- ZrNb₂SeTe₅ (space group P3m1, No. 156): LDA (remark: doubtful: it includes the strain energy of another functional's geometry) energy of formation -0.62 eV/atom
- InNi₂Pt (space group I4̄m2, No. 119): r²SCAN energy of formation -0.20 eV/atom
- AlFe₃Mn₂S₈ (space group R3̄m, No. 166): r²SCAN energy of formation -0.82 eV/atom
- SnVO₂ (space group R3̄m, No. 166): mBEEF (remark: doubtful: it includes the strain energy of another functional's geometry) energy of formation -1.90 eV/atom
- ordered Zr₁.₅Ti₀.₅CSn (space group P3m1, No. 156): r²SCAN energy of formation -0.87 eV/atom
- Nb₇Ge (space group I4/mmm, No. 139): AM05 energy of formation -0.08 eV/atom
- In₅ReLa (space group P4/mmm, No. 123): PBEsol energy of formation -0.12 eV/atom
- Rb5AgO2Te (space group P4/mmm): MACE-MPA-0 (machine-learned potential) energy of formation -1.02 eV/atom
- Cd5ZnS2Te4 (space group Cm): BEEF-vdW (remark: doubtful: it includes the strain energy of another functional's geometry) energy of formation -0.50 eV/atom
- VTa₃C₂P₂ (space group P3̄m1, No. 164): LDA (remark: doubtful: it includes the strain energy of another functional's geometry) energy of formation -0.84 eV/atom
- GeSiC2 (space group R3m): RPA@r²SCAN energy of formation 0.64 eV/atom
- NbWCoCu (space group Pmm2): LDA energy of formation 0.09 eV/atom
- FeCo3Ni3 (space group R3m): MACE-MPA-0 (machine-learned potential) energy of formation 0.02 eV/atom
- Ag7In (space group Fm-3m): SevenNet-0 (machine-learned potential) energy of formation -0.03 eV/atom
- NbTi₃N₂ (space group Imma, No. 74): PBEsol energy of formation -1.38 eV/atom
- HgKRbSb (space group F4̄3m, No. 216): LAK (remark: doubtful: it includes the strain energy of another functional's geometry) energy of formation -0.27 eV/atom
- Co₄Y₃As₄ (space group Immm, No. 71): optB86b-vdW (remark: doubtful: it includes the strain energy of another functional's geometry) energy of formation -0.86 eV/atom
- BiSn₂Ag₁₂P (space group I4/mmm, No. 139): MACE-MPA-0 (machine-learned potential) energy of formation 0.06 eV/atom
- PbSb₃ (space group R3̄m, No. 166): PET-MAD-S 1.6 (machine-learned potential) energy of formation -0.01 eV/atom
- La₂AsN (space group Fd3̄m, No. 227): rVV10 (remark: doubtful: it includes the strain energy of another functional's geometry) energy of formation -1.34 eV/atom
- PdCo6 (space group C2/m): PET-OMat-S (machine-learned potential) energy of formation 0.05 eV/atom
- CdRh₂Nd (space group Pmma, No. 51): r²SCAN energy of formation -0.48 eV/atom
- CoCl₂ (space group P3̄m1, No. 164): RPA@r²SCAN energy of formation -0.98 eV/atom; vs measured: CoCl2 (CdI2 type): formation enthalpy = -78 kcal/mol
- ordered Zr₀.₅Ti₀.₅FeIrGa (space group P4̄m2, No. 115): revTPSS (remark: doubtful: it includes the strain energy of another functional's geometry) energy of formation -0.62 eV/atom